| formula | space group | system | functional | remark | result |
|---|---|---|---|---|---|
| CdAsSe3 | R-3 | - | rVV10 | without LO-TO splitting | top optical phonon 265 cm-1 |
| AlRh3 | Pm-3m | - | r²SCAN | - | volume 14 Å³/atom |
| CLiNO | Cmcm | - | rVV10 | - | energy of formation -0.4 eV/atom |
| Au3Cu | I4/mmm | (100) in-plane biaxial strain of +2.4%, no out-of-plane cell relaxation | PET-OMAD-S (machine-learned potential) | without LO-TO splitting | top optical phonon 141 cm-1 |